monoclinic HfO2 (P21/c), interstitial Ru, charge +1, spin 1/2, about Ci symmetry, nucleus: O with 4 Hf at 2.15 to 2.28 Å, 2.67 Å from the atom with the most spin, mean of 2 alike by DD-PBE0 on HSE06 geometries → ¹⁷O isotropic hyperfine coupling constant -43.5 MHz, anisotropic ¹⁷O hyperfine coupling constant b (A∥ = a + 2b) -8.07 MHz, spin density integrated over the atom's Voronoi cell 0.060 electrons
alpha-Al2O3 (R-3c), Cu on Al's site, charge +1, spin 1/2, about C1 symmetry, nucleus: O with 3 Al at 1.85 to 1.97 Å and 1 Cu at 1.94 Å, 1.94 Å from the atom with the most spin by HSE06 → ¹⁷O isotropic hyperfine coupling constant -44.2 MHz, anisotropic ¹⁷O hyperfine coupling constant b (A∥ = a + 2b) -27.3 MHz, ¹⁷O quadrupole coupling constant -5.29 MHz, EFG asymmetry parameter η 0.60, spin density integrated over the atom's Voronoi cell 0.155 electrons, l = 0 projected spin population in the atom's PAW sphere 0.006 electrons
α-quartz silicon dioxide (P3221, #154), Na interstitial defect, charge 0, spin 1/2, about C1 symmetry, nucleus: O with 2 Si at 1.59 to 1.69 Å, 1.69 Å from the atom with the most spin by HSE06 (remark: this charge is never the stable one) → ¹⁷O isotropic hyperfine coupling constant -133 MHz, anisotropic ¹⁷O hyperfine coupling constant b (A∥ = a + 2b) -16.4 MHz, ¹⁷O quadrupole coupling constant -4.29 MHz, EFG asymmetry parameter η 0.63, spin density integrated over the atom's Voronoi cell 0.117 electrons, l = 0 projected spin population in the atom's PAW sphere 0.014 electrons